Mo3As2P [P-62c]
functional: HISS
density of states within about 0.4 eV of the Fermi energy: 0.303 states/eV per atom
highest Γ-point phonon frequency of the simulation cell: 393.7 cm⁻¹
mixing enthalpy with respect to P-6m2 MoP and P-6m2 MoAs: 21.67 meV per atom

NaAlP2S6 [C2, monoclinic]
functional: r2SCAN+D3(BJ)-ATM
E_f: -0.82 eV per atom